First-principles data

## cubic ScAl2 (No. 227), free-standing (100) nanofilm (thickness 1.83 nm), 19 atomic layers, both faces Al-terminated
r2SCAN results
density of states at the Fermi level: 0.521 states/(eV atom)

## orthorhombic NiSi (No. 62), zinc atoms randomly occupying silicon lattice sites, 3.1 per 100 lattice sites, or 6% of the Si sites
PBEsol results
density of states at the Fermi level: 0.25 states/(eV atom)